Simulation summary

Within r²SCAN, an O atom (neighbours Ga at 1.79 Å (which has 4 O), In at 2.10 Å (5 O), In at 2.21 Å (5 O); 2.0 Å from the defect) at an O vacancy holding one H (charge -1; as H on metal; the missing O was bonded to 1 In, 1 Ga and 1 Zn; nearest metals Ga at 1.8 Å, Zn at 2.1 Å, In at 2.3 Å, Zn at 2.9 Å and Zn at 3.2 Å) in amorphous InGaZnO4 of low density (5.24 g/cm³) (remark: not checked against measurements; a learned potential made the glass; it may ionize in a larger cell; metals trap two of the electrons, and in HSE06 such forms are almost never as stable as charge +1; without the cell's charged background, about 0.2 eV higher per unit of positive charge; with the core hole its sign may differ) is found to have an initial-state chemical shift of the O 1s binding energy from its mean in the defect-free film of -0.14 eV and an initial-state chemical shift of the O 1s XPS binding energy from the same atom's defect-free value of -0.81 eV.